| Compound | Space group | Case | Functional | Remark | ²⁹Si isotropic hyperfine coupling constant [MHz] | ²⁹Si anisotropic HFCC A_aniso (A∥ = A_iso + 2A_aniso) [MHz] |
|---|---|---|---|---|---|---|
| diamond cubic elemental silicon | Fd-3m, No. 227 | substitutional gold impurity next to a substitutional boron impurity, charge +1, spin 1/2, about C3v symmetry, nucleus: Si with 4 Si at 2.35 to 2.36 Å, 5.74 Å from the atom with the most spin, mean of 3 alike | r2SCAN on HSE06 geometries | sensitive to the k-mesh; the isotropic part lacks core polarization | -6.54 | -1.58 |